First-principles data

Hf2ZrTiO8 (Pm) was studied in PBEsol, where its cell volume per atom equals 11.0 Å3/atom.
Within PBE, Ta2O5 (Pbam) (+2.25% shear strain between [010] and [100]) is found to have an electron effective mass m* of 0.71 m_0.
Within PBEsol, TaTi3Si3Ge (Pmm2) (+2.4% biaxial strain in the (001) plane) is found to have a lattice constant a of 3.662 Å, a unit-cell parameter b of 4.527 Å, a lattice parameter c of 7.330 Å, a D_calc of 6.580 g/cc, an average nearest-neighbor distance of 2.574 Å and a minimum first-shell distance around Si of 2.555 Å.
Au2Th (P6/mmm) (under 6 GPa) was studied in PBEsol (remark: without LO-TO splitting), where its highest-frequency Γ mode without LO–TO splitting equals 157 cm⁻¹.